Calculated properties

Crystal & Space group & System & Method & Remark & Conduction-band effective mass [mₑ] & observed \\
\hline
CaLa$_{2}$S$_{4}$ & I$\bar{4}$2d, tetragonal & biaxial ε$_{∥}$ = -2%, (001) plane & PBEsol & - & 0.51 & - \\
SiO2 & Ima2 & - & PBEsol & - & 0.61 & SiO2 (amorphous): electron mass = 0.5 m_e (film, tunnelling effective mass, thermally grown thin oxide, Fowler-Nordheim tunnelling) \\
demicheleite-(Br) (BiSBr) & - & biaxial ε$_{∥}$ = +1%, (010) plane & PBE+D3(BJ) & - & 0.39 & - \\
rock-salt CaSe & - & - & PBE & - & 0.40 & - \\
Ca4NSbBr2 & I-4m2 & at 4 GPa & PBEsol & - & 0.36 & - \\
AlCl3 & C2/m, no. 12 & at a pressure of 4 GPa & LDA & - & 0.73 & - \\
CaCdF$_{4}$ & P4/mmm, tetragonal & biaxial ε$_{∥}$ = -1.6%, (100) plane & PBE & - & 0.51 & - \\
LiZnF$_{3}$ & Pnma, orthorhombic & - & r2SCAN & - & 0.55 & - \\
PBr$_{3}$ & P6$_{3}$, hexagonal & - & LDA & - & 1.13 & - \\
SnPtS$_{4}$ & P2/m, monoclinic & biaxial ε$_{∥}$ = -1%, (001) plane & PBE+D3(BJ) & doubtful & 0.46 & - \\
ordered Sn$_{0.625}$Ge$_{0.375}$O & Cm, monoclinic & - & rev-vdW-DF2 & - & 0.38 & - \\
monoclinic NiWO$_{4}$ & - & -3.6% [001] uniaxial strain, lateral dimensions fixed & PBEsol & doubtful: the gap is so narrow that the bands may be inverted & 0.92 & - \\
half-Heusler TiPtGe & F-43m & +0.8% biaxial strain in the (001) plane & PBE & doubtful & 0.55 & - \\
ordered LuGa$_{0.5}$Al$_{0.5}$O$_{3}$ & C2/m, monoclinic & - & PBE & - & 0.38 & - \\
cubic Gd$_{2}$O$_{3}$ & - & - & r2SCAN & - & 0.58 & - \\
SnSiO4 & P2 & on the lattice of TiSiO4 & AM05 & - & 0.51 & - \\
WTe$_{2}$ & - & nanosheet & PBEsol & - & 0.31 & - \\
ordered Ge$_{0.5}$Si$_{2.5}$N$_{4}$ & I$\bar{4}$, tetragonal & biaxial ε$_{∥}$ = +3%, (001) plane & GFN1-xTB (tight binding) & doubtful & 1.07 & - \\
ordered AlP$_{0.2}$As$_{0.8}$ & R3m, rhombohedral & - & PBE & - & 0.33 & - \\
GaAlInP3 & Cm & - & PBEsol & - & 0.15 & - \\
CuGaCl4 & P2/m & - & PBE+D3(BJ) & - & 0.68 & - \\
KLaHfTiO6 & Pmm2 & +2.4% biaxial strain in the (100) plane, other dimensions held & PBEsol & - & 1.54 & - \\
CrSeO$_{4}$ & C2/c, monoclinic & - & PBEsol & - & 0.73 & - \\
ordered Cs$_{0.5}$Rb$_{0.5}$SnCl$_{3}$ & P4/mmm, tetragonal & - & PBE & - & 0.21 & - \\